Simulation summary

| compound | case | theory | remark | result |
|---|---|---|---|---|
| AlAs (space group F-43m) doped with Zn to 1.4×10²¹ cm⁻³ (6.25% substitution of Al) | periodic array of neutral dopants, at the undoped r2SCAN lattice, no spin-orbit coupling | HSE06 on r²SCAN geometries | this method missed its lab check | calculated change in Eg on adding as many holes to the undoped host in jellium 0.020 eV; optical mass m_opt with the acceptors replaced by host atoms and jellium at the same hole count 0.554 m_e; unscreened free-carrier plasma energy of the dopant-free host under p-type jellium doping to the same carrier concentration 1.84 eV |
| cubic SrTiO3 (Pm-3m) doped with Nb on 12.5% of the Ti sites (2.1×10²¹ cm⁻³) | periodic array of neutral dopants, at the undoped r2SCAN lattice, no spin-orbit coupling | TASK on r²SCAN geometries | the same calculation in HSE06 missed its lab check; forms that distort the whole host were lower | calculated bandgap shift of the undoped host with the same number of added electrons and a uniform compensating background 0.203 eV; m*_opt (undoped host + jellium, same electron concentration) 0.807 m_e; bare plasma energy of the jellium-doped host at the same electron density 1.89 eV |
| BP (space group F-43m) doped with C to 1.3×10²¹ cm⁻³ (3.12% substitution of B) | periodic array of neutral dopants, at the undoped r2SCAN lattice, no spin-orbit coupling | r²SCAN | the same calculation in HSE06 missed its lab check | calculated bandgap shift of the undoped host with the same number of added electrons and a uniform compensating background -0.010 eV; m*_opt (undoped host + jellium, same electron concentration) 0.413 m_e; bare plasma energy of the jellium-doped host at the same electron density 2.11 eV |
| GaSb (F-43m) with Mg on 6.25% of the Ga sites (1.1×10²¹ cm⁻³) | periodic array of neutral dopants, at the undoped r2SCAN+rVV10 lattice, no spin-orbit coupling | LAK on r²SCAN geometries | the same calculation in HSE06 missed its lab check | calculated change in Eg on adding as many holes to the undoped host in jellium -0.010 eV; shift of the absorption edge to higher energy in the dopant-free host with the same number of holes in jellium 0.694 eV; optical mass m_opt with the acceptors replaced by host atoms and jellium at the same hole count 0.356 m_e; unscreened free-carrier plasma energy of the dopant-free host under p-type jellium doping to the same carrier concentration 2.06 eV |
| GaN (hexagonal, P63mc) with 2.78% Zr occupancy on the Ga site (1.2×10²¹ cm⁻³) | periodic array of neutral dopants, at the undoped r2SCAN lattice, no spin-orbit coupling | HSE06 on r²SCAN geometries | this method missed its lab check | calculated bandgap shift of the undoped host with the same number of added electrons and a uniform compensating background -0.132 eV; shift of the absorption edge to higher energy in the dopant-free host with the same number of extra electrons in jellium 1.437 eV; m*_opt (undoped host + jellium, same electron concentration) 0.436 m_e; bare plasma energy of the jellium-doped host at the same electron density 1.96 eV |
| InSb (F-43m) with Si on 6.25% of the In sites (9.0×10²⁰ cm⁻³) | periodic array of neutral dopants, at the undoped r2SCAN+rVV10 lattice, no spin-orbit coupling | LAK on r²SCAN geometries | the same calculation in HSE06 missed its lab check | calculated bandgap shift of the undoped host with the same number of added electrons and a uniform compensating background -0.010 eV |
| Si-substituted InN (P63mc, In-site dopant fraction 1.39%, dopant density 4.5×10²⁰ cm⁻³) | periodic array of neutral dopants, at the undoped r2SCAN lattice, no spin-orbit coupling | LAK on r²SCAN geometries | the same calculation in HSE06 missed its lab check | calculated bandgap shift of the undoped host with the same number of added electrons and a uniform compensating background -0.009 eV; shift of the absorption edge to higher energy in the dopant-free host with the same number of extra electrons in jellium 1.274 eV; m*_opt (undoped host + jellium, same electron concentration) 0.325 m_e; bare plasma energy of the jellium-doped host at the same electron density 1.37 eV |
| Zn-doped GaAlAs2 (P-4m2, 6.25% of Al sites substituted, 6.8×10²⁰ cm⁻³) | ordered alloy, periodic array of neutral dopants, at the undoped r2SCAN lattice, no spin-orbit coupling | HSE06 on r²SCAN geometries | this method missed its lab check | calculated change in Eg on adding as many holes to the undoped host in jellium -0.014 eV; shift of the absorption edge to higher energy in the dopant-free host with the same number of holes in jellium 0.247 eV; optical mass m_opt with the acceptors replaced by host atoms and jellium at the same hole count 0.468 m_e; unscreened free-carrier plasma energy of the dopant-free host under p-type jellium doping to the same carrier concentration 1.42 eV |
| cubic SrTiO3 (Pm-3m) doped with Nb on 6.25% of the Ti sites (1.0×10²¹ cm⁻³) | periodic array of neutral dopants, at the undoped r2SCAN lattice, no spin-orbit coupling | TASK on r²SCAN geometries | the same calculation in HSE06 missed its lab check; forms that distort the whole host were lower | calculated bandgap shift of the undoped host with the same number of added electrons and a uniform compensating background 0.101 eV; m*_opt (undoped host + jellium, same electron concentration) 0.763 m_e; bare plasma energy of the jellium-doped host at the same electron density 1.38 eV |
| 2H-MoS2 (P63/mmc) containing 2.3×10²¹ cm⁻³ substitutional I_S defects (6.25% of S sites) | bulk layered crystal, periodic array of neutral dopants, at the undoped r2SCAN+rVV10 lattice, no spin-orbit coupling | HSE06 on r²SCAN+rVV10 geometries | this method missed its lab check | calculated bandgap shift of the undoped host with the same number of added electrons and a uniform compensating background -0.022 eV; m*_opt (undoped host + jellium, same electron concentration) 0.768 m_e; bare plasma energy of the jellium-doped host at the same electron density 2.03 eV |
| anatase TiO2:F (I41/amd) with F_O on 0.781% of O sites, 4.6×10²⁰ cm⁻³ | periodic array of neutral dopants, at the undoped r2SCAN lattice, no spin-orbit coupling | r²SCAN | the same calculation in HSE06 missed its lab check | calculated bandgap shift of the undoped host with the same number of added electrons and a uniform compensating background 0.021 eV; m*_opt (undoped host + jellium, same electron concentration) 0.773 m_e; bare plasma energy of the jellium-doped host at the same electron density 0.903 eV |
| α-Ga2O3:Ta (R-3c) with Ta_Ga on 3.12% of Ga sites, 1.3×10²¹ cm⁻³ | periodic array of neutral dopants, at the undoped r2SCAN lattice, site symmetry 1, no spin-orbit coupling | r²SCAN | the same calculation in HSE06 missed its lab check; another form is close in energy, and other methods may prefer it | calculated bandgap shift of the undoped host with the same number of added electrons and a uniform compensating background -0.018 eV; m*_opt (undoped host + jellium, same electron concentration) 0.437 m_e; bare plasma energy of the jellium-doped host at the same electron density 2.02 eV |
| Zn2SnO4 (P4122) with Ta/(Ta+Sn) = 6.25% (7.7×10²⁰ cm⁻³) | periodic array of neutral dopants, at the undoped r2SCAN lattice, no spin-orbit coupling | r²SCAN | the same calculation in HSE06 missed its lab check | calculated bandgap shift of the undoped host with the same number of added electrons and a uniform compensating background -0.010 eV; shift of the absorption edge to higher energy in the dopant-free host with the same number of extra electrons in jellium 0.955 eV; m*_opt (undoped host + jellium, same electron concentration) 0.398 m_e; bare plasma energy of the jellium-doped host at the same electron density 1.63 eV |
| 2H-WSe2 (P63/mmc) substitutionally doped with antimony to 6.7×10²⁰ cm⁻³ (2.08% of the selenium sites) | bulk layered crystal, periodic array of neutral dopants, at the undoped r2SCAN+rVV10 lattice, no spin-orbit coupling | TASK on r²SCAN+rVV10 geometries | the same calculation in HSE06 missed its lab check | calculated change in Eg on adding as many holes to the undoped host in jellium 0.004 eV |
| heavily doped InSb (F-43m) with 3.12% substitution of Sb by Te ([Te] = 4.5×10²⁰ cm⁻³) | periodic array of neutral dopants, at the undoped r2SCAN+rVV10 lattice, no spin-orbit coupling | r²SCAN | the same calculation in HSE06 missed its lab check | calculated bandgap shift of the undoped host with the same number of added electrons and a uniform compensating background -0.002 eV |
| Lu-substituted ZnO (P63mc, Zn-site dopant fraction 1.39%, dopant density 5.9×10²⁰ cm⁻³) | periodic array of neutral dopants, at the undoped r2SCAN lattice, no spin-orbit coupling | r²SCAN | the same calculation in HSE06 missed its lab check | calculated bandgap shift of the undoped host with the same number of added electrons and a uniform compensating background -0.012 eV; shift of the absorption edge to higher energy in the dopant-free host with the same number of extra electrons in jellium 0.947 eV; m*_opt (undoped host + jellium, same electron concentration) 0.395 m_e; bare plasma energy of the jellium-doped host at the same electron density 1.43 eV |
| GaSb (space group F-43m) doped with Sn to 1.1×10²¹ cm⁻³ (6.25% substitution of Ga) | periodic array of neutral dopants, at the undoped r2SCAN+rVV10 lattice, no spin-orbit coupling | TASK on r²SCAN geometries | the same calculation in HSE06 missed its lab check | calculated bandgap shift of the undoped host with the same number of added electrons and a uniform compensating background -0.013 eV |
| heavily doped InSb (F-43m) with 6.25% substitution of In by Mg ([Mg] = 9.0×10²⁰ cm⁻³) | periodic array of neutral dopants, at the undoped r2SCAN+rVV10 lattice, no spin-orbit coupling | r²SCAN | the same calculation in HSE06 missed its lab check | calculated change in Eg on adding as many holes to the undoped host in jellium 0.008 eV; shift of the absorption edge to higher energy in the dopant-free host with the same number of holes in jellium 0.621 eV; optical mass m_opt with the acceptors replaced by host atoms and jellium at the same hole count 0.404 m_e; unscreened free-carrier plasma energy of the dopant-free host under p-type jellium doping to the same carrier concentration 1.75 eV |